Pd$_{2}$Ga$_{2}$Al (P-3m1, trigonal) | r2SCAN meta-GGA | density 7.86 g/cm³ | energy above competing phases 11 meV/atom | cohesive energy 4.13 eV/atom | states at Fermi level 0.23 per eV per atom